Q: What does r2SCAN+rVV10 give for a 2-atom Ir cluster on the bare, p(2×2)-reconstructed Si(100) surface with buckled dimers (lowest-energy configuration found, surface reaction allowed) (remark: may include a change of the surface itself; an atom lies within the surface; it reacts with the surface, and a lower structure may well be missing)?
A: The Bader net charge on the supported cluster (positive = electron-deficient) is -3.08 e, the net spin magnetization of the cluster by Hirshfeld partitioning is 0.0 Bohr magnetons and the adhesion energy of the cluster to the support, without cluster relaxation energy (positive = attractive) is 12.52 eV.